According to rev-vdW-DF2, atomic Al adsorbed on Rh(100) has a minimum bond length from adsorbed-species aluminum to surface rhodium of 2.46 Å.